Computed values

compound & symmetry & case & theory & energy relative to the unstrained cell [meV/atom] & mean in-plane stress, positive in tension [GPa] \\
\hline
CoFe$_6$ & C2/m & +0.8% biaxial strain parallel to (001) & PET-OMat-S (machine-learned potential) & 1.431 & 2.473 \\